[r2SCAN meta-GGA] KMnF4 [R-3]: formation energy = -2.97 eV/atom
[r2SCAN+D4] PCl₄ [Cm]: formation energy = -0.76 eV/atom
[r2SCAN meta-GGA] Zr₄Rb₂O₉ [R3m]: formation energy = -3.28 eV/atom
[r2SCAN meta-GGA] OsNaAsO₆ [P312]: formation energy = -1.32 eV/atom